r2SCAN meta-GGA run on low-density amorphous InGaZnO4 (4.75 g/cm³), Ga atom (bonded to 4 O; 3.28 Å from the defect) at interstitial H (charge +1; as a hydroxyl; nearest metals Ga at 2.4 Å, In at 2.7 Å, Ga at 3.3 Å, Zn at 3.5 Å and Ga at 3.7 Å) (remark: not checked against measurements; a learned potential made the glass; without the cell's charged background, about 0.2 eV higher per unit of positive charge; with the core hole its sign may differ) finished: initial-state Ga 1s core-level binding energy shift relative to the Ga average in the defect-free film = -0.25 eV, initial-state Ga 1s core-level binding energy shift relative to the same atom in the defect-free structure = 0.01 eV